Relaxed structures from a DFT study of an ordered monolayer of the carboxylic acid C13H26O2 (R-COOH → RCOO* + ½ H2, R = dodecyl) on bare Ta(110)

They can include metastable forms, forms that only their symmetry keeps from distorting, and reference structures, such as a clean host or a free molecule. Many lattices were held, and may come from another functional. Learned potentials proposed many of the starting structures, and made any amorphous part.

A slab (26 C, 50 H, 4 O and 28 Ta atoms), relaxed in rev-vdW-DF2 with the first 14 atoms held:
108
Lattice="-9.5081 2.6893 0 -0.9508 -5.3786 0 0 0 42" pbc="T T F"
Ta -2.852 -4.034 1
Ta -9.508 -1.345 1
Ta -6.656 -1.345 1
Ta -3.803 -1.345 1
Ta -0.951 -1.345 1
Ta -7.606 1.345 1
Ta -4.754 1.345 1
Ta -7.606 -2.689 3.329
Ta -4.754 -2.689 3.329
Ta -1.902 -2.689 3.329
Ta -8.557 0 3.329
Ta -5.705 0 3.329
Ta -2.852 0 3.329
Ta 0 0 3.329
Ta -5.701 -4.033 5.602
Ta -2.835 -4.048 5.619
Ta -7.602 1.352 5.642
Ta -3.794 -1.368 5.659
Ta -0.936 -1.354 5.678
Ta -9.5 -1.348 5.696
Ta -6.678 -1.348 5.662
Ta -4.781 -2.788 7.89
Ta -1.925 -2.777 7.939
Ta -5.685 0.039 7.889
Ta -2.824 0.025 7.905
Ta -7.623 -2.698 7.985
Ta -0.071 -0.073 8.006
Ta -8.473 0.027 8.038
O -5.939 -1.746 9.248
O -0.523 -1.753 9.412
O -2.795 -1.426 9.437
O -8.124 -1.273 9.697
C -1.554 -0.777 9.738
C -6.845 -0.708 9.745
H -1.103 -4.062 10.8
H -5.171 -0.216 10.877
H -6.967 1.773 11.026
C -6.258 -0.289 11.079
C -1.591 -0.267 11.155
H -2.527 0.322 11.207
C -1.385 -4.765 11.611
H -9.995 -2.685 11.813
H -6.375 -1.146 11.767
H -1.725 -1.129 11.837
C -6.689 1.002 11.771
H -5.691 -3.477 11.93
H -7.58 0.828 12.4
H -2.615 -3.284 12.587
H -9.696 0.167 12.632
C -5.509 1.502 12.623
C -1.778 -3.961 12.854
H -5.035 0.635 13.122
H -7.398 -2.018 13.24
C -0.628 -3.146 13.434
H -4.889 -1.802 13.513
H -2.178 -4.643 13.63
C -6.787 -2.828 13.683
H -9.329 -1.142 13.757
C -5.526 -2.231 14.313
H -1.843 -1.57 14.294
H -8.946 1.865 14.347
H -7.419 -3.281 14.47
C -1.033 -2.257 14.61
H -4.925 -3.041 14.769
H -6.426 -0.355 14.902
H -3.936 -0.091 15.158
C -9.368 1.243 15.16
H -1.465 -2.883 15.416
C -5.812 -1.155 15.361
H -8.557 0.549 15.46
C -4.55 -0.538 15.966
H -1.022 0.151 16.046
H -9.061 -1.83 16.054
H -6.434 -1.585 16.171
C -0.218 -0.55 16.343
H -3.924 -1.338 16.408
H -5.471 1.321 16.581
H -3.927 -3.779 16.837
C -9.48 -2.447 16.873
C -4.845 0.523 17.027
H -8.675 -3.152 17.161
H -0.642 -1.167 17.159
C -4.542 -4.232 17.641
H -1.109 -3.532 17.77
H -8.199 -0.137 17.771
H -5.461 0.073 17.83
C -9.815 -1.548 18.061
H -2.964 0.35 18.086
H -5.464 -2.371 18.256
H -2.975 -2.105 18.515
C -8.614 -0.762 18.586
C -4.844 -3.173 18.702
H -10.237 -2.164 18.88
H -7.807 -1.467 18.868
C -3.587 -2.557 19.319
H -5.461 -3.622 19.505
H -9.748 0.833 19.506
H -7.301 1.539 19.508
H -2.966 -3.362 19.755
C -8.943 0.128 19.786
H -4.5 -0.685 19.97
C -7.73 0.903 20.3
C -3.892 -1.506 20.385
H -9.357 -0.499 20.598
H -6.936 0.215 20.637
H -2.97 -1.065 20.796
H -7.99 1.554 21.149
H -4.456 -1.945 21.224

A slab (26 C, 50 H, 4 O and 28 Ta atoms), relaxed in rev-vdW-DF2 with the first 14 atoms held:
108
Lattice="-9.5081 2.6893 0 -0.9508 -5.3786 0 0 0 42" pbc="T T F"
Ta -2.852 -4.034 1
Ta -9.508 -1.345 1
Ta -6.656 -1.345 1
Ta -3.803 -1.345 1
Ta -0.951 -1.345 1
Ta -7.606 1.345 1
Ta -4.754 1.345 1
Ta -7.606 -2.689 3.329
Ta -4.754 -2.689 3.329
Ta -1.902 -2.689 3.329
Ta -8.557 0 3.329
Ta -5.705 0 3.329
Ta -2.852 0 3.329
Ta 0 0 3.329
Ta -5.71 -4.026 5.642
Ta -9.515 -1.335 5.625
Ta -3.817 -1.347 5.623
Ta -2.847 -4.033 5.676
Ta -6.663 -1.347 5.652
Ta -0.955 -1.337 5.676
Ta -7.621 1.331 5.661
Ta -7.607 -2.777 7.926
Ta -4.761 -2.641 7.876
Ta -2.949 -0.03 7.927
Ta -0.959 -5.3 7.983
Ta -1.923 -2.734 7.995
Ta -8.584 -0.054 7.96
Ta -5.729 -0.009 7.956
O -3.517 -3.661 9.285
O -8.218 1.676 9.29
O -1.455 -0.262 9.519
O -7.024 -0.22 9.613
C -6.894 1.181 9.737
C -2.259 -4.251 9.771
H -5.855 -2.457 10.463
H -0.788 -2.19 10.92
C -6.573 1.706 11.125
C -2.035 -3.935 11.243
H -8.279 -2.893 11.331
C -6.14 -3.06 11.352
H -9.396 -0.943 11.407
H -5.371 -3.848 11.451
H -2.951 -3.426 11.596
C -0.823 -3.069 11.591
H -1.981 -4.9 11.782
H -6.756 0.892 11.849
H -4.421 -0.974 12.024
H -6.924 -1.356 12.385
C -6.165 -2.142 12.573
H -8.971 1.683 12.679
C -4.836 -1.477 12.922
C -0.885 -2.583 13.042
H -4.1 -2.252 13.213
H -1.794 -1.963 13.163
H -6.529 -2.705 13.454
H -8.28 0.268 13.482
C -9.173 0.924 13.458
H -1.011 -3.446 13.727
H -5.687 0.331 13.748
H -3.162 0.636 13.691
C -4.991 -0.471 14.063
H -8.754 -2.27 14.362
C -3.684 0.158 14.544
H -0.68 -0.373 14.76
C -9.319 1.631 14.804
H -5.484 -0.971 14.92
H -3.009 -0.64 14.909
C -9.023 -2.951 15.194
H -5.51 -3.386 15.286
H -7.215 1.735 15.309
H -2.995 -3.113 15.385
H -9.551 0.893 15.596
C -4.853 -4.196 15.658
H -7.649 -0.689 16.016
C -3.566 -3.584 16.21
H -10.041 -1.432 16.345
C -9.193 -2.133 16.473
H -4.458 0.701 16.486
H -2.919 -4.389 16.609
H -4.473 -1.748 16.904
C -7.942 -1.344 16.86
H -7.096 -2.045 17.008
H -1.965 -1.464 17.079
H -9.476 -2.805 17.306
C -3.825 -2.551 17.307
H -6.572 0.944 17.677
C -2.558 -1.928 17.892
H -8.963 0.212 17.962
H -4.404 -3.026 18.122
C -8.126 -0.495 18.118
H -1.921 -2.726 18.32
H -3.475 -0.08 18.532
C -6.872 0.284 18.514
H -6.031 -0.422 18.661
H -0.962 0.204 18.787
H -8.433 -1.147 18.959
C -2.847 -0.879 18.967
H -6.441 -2.792 19.355
C -1.581 -0.27 19.567
H -7.893 1.825 19.634
H -3.455 -1.34 19.768
C -7.051 1.123 19.78
H -0.963 -1.041 20.056
C -6.744 -3.477 20.165
H -1.817 0.5 20.32
H -4.948 1.22 20.357
H -7.349 0.46 20.614
H -6.9 -2.872 21.072

A slab (26 C, 50 H, 4 O and 28 Ta atoms), relaxed in rev-vdW-DF2 with the first 14 atoms held:
108
Lattice="-9.5081 2.6893 0 -0.9508 -5.3786 0 0 0 42" pbc="T T F"
Ta -2.852 -4.034 1
Ta -9.508 -1.345 1
Ta -6.656 -1.345 1
Ta -3.803 -1.345 1
Ta -0.951 -1.345 1
Ta -7.606 1.345 1
Ta -4.754 1.345 1
Ta -7.606 -2.689 3.329
Ta -4.754 -2.689 3.329
Ta -1.902 -2.689 3.329
Ta -8.557 0 3.329
Ta -5.705 0 3.329
Ta -2.852 0 3.329
Ta 0 0 3.329
Ta -2.862 -4.005 5.613
Ta -9.517 -1.372 5.598
Ta -6.647 -1.334 5.604
Ta -3.803 -1.33 5.679
Ta -0.958 -1.334 5.694
Ta -7.6 1.334 5.67
Ta -4.756 1.345 5.691
Ta -7.506 -2.63 7.905
Ta -8.657 -0.09 7.914
Ta -2.776 0.097 7.935
Ta -1.969 -2.751 7.961
Ta -10.312 -2.636 7.985
Ta -4.689 -2.585 7.994
Ta -5.852 -0.011 8.024
O -4.28 -0.795 9.318
O -2.06 -1.295 9.477
O -8.673 1.389 9.472
O -6.335 1.451 9.576
C -3.34 -1.849 9.76
C -7.489 0.672 9.783
H -8.977 -1.455 10.619
H -5.562 -2.807 11.096
C -3.478 -2.172 11.225
C -7.534 0.054 11.168
H -4.397 -4.123 11.259
H -6.64 -0.588 11.275
H -9.673 -0.059 11.441
H -2.52 -2.632 11.531
C -8.805 -0.745 11.453
C -4.627 -3.099 11.612
H -3.554 -1.208 11.768
H -7.433 0.878 11.903
H -9.34 2.433 12.147
H -7.92 -2.239 12.743
C -8.771 -1.528 12.764
C -10.071 -2.296 13.019
H -5.554 0.898 12.952
H -1.407 -4.268 13.078
C -4.856 -3.092 13.127
H -5.376 -2.156 13.408
H -3.881 -3.059 13.649
H -8.575 -0.844 13.613
H -4.063 0.178 13.566
C -4.7 1.083 13.629
H -1.101 -1.872 13.712
H -8.244 1.518 14.229
C -9.083 2.24 14.294
C -0.871 -1.213 14.573
H -1.716 -0.498 14.64
H -6.613 -0.404 14.868
H -6.905 -3.305 15.083
C -5.221 1.244 15.056
H -9.801 -2.485 15.158
H -2.328 -3.488 15.311
C -5.867 -0.031 15.599
H -5.345 -3.828 15.724
H -5.098 -0.827 15.673
H -9.469 -0.072 15.78
C -0.806 -2.048 15.854
C -2.089 -2.821 16.163
H -2.938 -2.112 16.241
H -0.563 -1.385 16.708
H -7.816 -1.592 16.788
H -2.593 0.306 16.903
H -7.352 0.904 16.862
C -6.544 0.153 16.956
H -1.153 -4.366 17.351
C -1.997 -3.655 17.442
C -7.116 -1.146 17.523
H -6.299 -1.884 17.644
H -5.818 0.579 17.675
C -3.275 -4.43 17.765
H -4.117 -3.719 17.887
H -1.745 -2.995 18.295
H -3.805 -1.308 18.489
H -9.026 -2.767 18.725
H -8.678 -0.252 18.722
C -7.836 -0.96 18.858
H -1.369 -0.629 18.885
C -2.207 0.082 19.019
C -3.488 -0.686 19.344
C -8.361 -2.265 19.456
H -7.514 -2.961 19.616
H -7.15 -0.477 19.58
H -4.318 0.004 19.575
H -2.877 -4.66 19.879
H -3.355 -1.351 20.212
H -9.977 -1.403 20.602
H -9.319 1.456 20.696
C -9.113 -2.073 20.773
C -8.642 1.989 21.383
H -8.459 -1.546 21.492
H -7.792 1.318 21.591
H -9.182 2.15 22.329
